Within r2SCAN, Au8Pb3Ge (space group P-4m2) (remark: doubtful: the cell and its end members may not have kept one structure) is found to have an E_mix (ref. Au2Pb and Au2Ge, both Fd-3m) of -4.111 meV/atom.

Au8PbGe3 (space group P-4m2) was studied in r2SCAN (remark: doubtful: the cell and its end members may not have kept one structure), where its E_mix (ref. Au2Pb and Au2Ge, both Fd-3m) equals -27.45 meV/atom.

PbAu4Ge (space group I-4m2, tetragonal) was studied in SevenNet-l3i5 (machine-learned potential) (remark: doubtful), where its E_mix (ref. Au2Pb and Au2Ge, both Fd-3m) equals -1.403 meV/atom.